Calculated properties

When NbHfZr2Se8 (C2/m) (+2% isotropic strain within the (100) plane) is calculated with rVV10, the V/N is 26 A^3/atom.
We ran BEEF-vdW on Sn2AgPd2 (P-3m1) and found that its density of states within about 0.2 eV of the Fermi energy is 0.300 states/eV per atom.
When ScSr2O3H (I4mm) is calculated with DFT-PBEsol (remark: doubtful), the hole effective mass (harmonic mean over directions) is 2.279 m_e.
When AlAgTe2 (P-4m2) is calculated with PET-OMat-S (machine-learned potential), the elastic stiffness c44 is 21.08 GPa, the νH is 0.336, the polycrystalline longitudinal sound velocity is 3.518 km/s, the isotropic aggregate VS is 1.750 km/s and the Debye temperature (elastic) is 185.2 K.
We ran HSEsol on AlCuAgSc (F-43m) and found that its density of states within about 0.2 eV of the Fermi energy is 0.294 states/eV per atom, its mean carrier speed at the Fermi energy is 7.282 10⁵ m/s, its Voigt–Reuss–Hill shear modulus is 42.18 GPa, its modulus of elasticity (Hill average) is 112.4 GPa, its elastic stiffness c11 is 142.4 GPa and its elastic stiffness c12 is 96.15 GPa.
We ran PET-OMat-S (machine-learned potential) on CrVTa10 (C2/m) and found that its E_f is 0.0 eV atom⁻¹.
When Al3MoZr4 (I4/mmm) is calculated with DFT-PBEsol (remark: doubtful: it relaxed to a cell whose proportions differ from the given one's by over 8%), the E_f is -0.3 eV atom⁻¹.
When PdRb2O2 (Cmc21) is calculated with DFT-PBEsol, the isotropic aggregate VS is 1.743 km/s and the Debye temperature (elastic) is 223.1 K.
We ran MS2 on KScPo2 (P63/mmc) (remark: doubtful: it includes the strain energy of another functional's geometry) and found that its E_f is -1.0 eV atom⁻¹.
We ran MACE-MPA-0 (machine-learned potential) on GaAuTiSc (P4mm) (remark: without LO-TO splitting) and found that its highest Γ-point phonon frequency is 212 cm^-1.
When MoCu2Br6 (R-3) is calculated with hybrid DFT (HSE06) (remark: doubtful: it includes the strain energy of another functional's geometry), the E_f is -0.6 eV atom⁻¹.
We ran DFT (LDA) on In3Al3Ru4Mn2 (I4/mmm) (at the lattice parameters of Mn2Fe4Al3In3) and found that its total magnetic moment per atom is 0.5 Bohr magnetons per atom.
We ran DFT (LDA) on PbSiS4 (I-4) (remark: doubtful: it relaxed to a cell whose proportions differ from the given one's by over 8%) and found that its elastic stiffness c13 is 25.63 GPa, its elastic stiffness c33 is 43.89 GPa, its elastic stiffness c44 is 22.53 GPa, its νH is 0.268, its polycrystalline longitudinal sound velocity is 3.026 km/s and its isotropic aggregate VS is 1.702 km/s.
When Ru2LaSiAs (I4mm) (under 4 GPa pressure) is calculated with hybrid DFT (HSE06), the softest optical mode frequency at q = 0 (negative if unstable) is 129.5 cm^-1.
When ordered CdSe0.5Te0.5 (I-42d) (under 1 GPa pressure) is calculated with DFT-PBEsol, the V/N is 30 A^3/atom.
When Cs2SnBr3ClI2 (Fmm2) is calculated with DFT (LDA) (remark: doubtful), the hole effective mass (harmonic mean over directions) is 0.776 m_e.